Calculated properties

When Cr3OsO6F2 (No. 3) is calculated with r2SCAN+rVV10, the density is 6.58 g/cm³ and the cohesive energy is 5.43 eV/atom. We ran r2SCAN+U on Cr12O17 (No. 5) and found that its bulk modulus is 210 GPa. When Ni2O(SO4)2·9H2O (No. 1) is calculated with r2SCAN+rVV10, the ΔEf is -1.14 eV/atom. When V4Si (P42/m) is calculated with DFT (r2SCAN), the ΔEf is -0.41 eV/atom. When a (01-12)-oriented BaPd6TiSe2S6 surface (No. 148) is calculated with DFT (r2SCAN), the surface energy per unit area is 0.69 J m-2. When SrHgTa2O7 (No. 74) is calculated with hybrid DFT (HSE06), the magnetic moment is 0.00 μ_B/atom. We ran G₀W₀@HSE06 on K3InAs2 (No. 72) (start: HSE06) and found that its minimum direct G0W0 band gap (HSE06 starting point) is 1.71 eV and its smallest vertical gap relative to the band gap Eg, both from HSE06-based G₀W₀ is 0.00 eV. When LaBiHfO5 (No. 14) (ISPIN = 1) is calculated with r2SCAN+rVV10, the ΔEf is -3.05 eV/atom. We ran r2SCAN+rVV10 on LaSnTaO6 (No. 2) (ISPIN = 1) and found that its density is 7.55 g/cm³ and its cohesive energy is 6.69 eV/atom. When HfZnP (No. 11) is calculated with r2SCAN+rVV10, the magnetic moment is 0.00 μ_B/atom. When MnPd4H (P4/mmm) is calculated with DFT (r2SCAN), the V/N is 12.9 Å3/atom. We ran r2SCAN+rVV10 on FeTe2 (iron ditelluride) (No. 12) (remark: the magnetic order is undecided) and found that its max. atomic moment is 2.96 μB, its magnetic polarization J is 0.12 T, its Fermi-level spin polarization magnitude is 20 % and its E(lowest non-FM order) − E(FM) is -23 meV per magnetic atom.